Simulation summary

| formula | symmetry | system | method | film's refractive index n at 248 nm | film's extinction coefficient k at 248 nm |
|---|---|---|---|---|---|
| Gd5Zn2As3O5 | P3m1 | gap: HSE06, wavelength: 248, period: 100, width: 30, height: 150 | r2SCAN with the gap of HSE06, with independent particles | 2.66 | 1.68 |
| chalcopyrite GaLiTe2 | - | gap: G0W0, wavelength: 248, period: 100, width: 30, height: 150 | r2SCAN+rVV10 with the gap of G₀W₀@r2SCAN, with independent particles | 2.99 | 1.49 |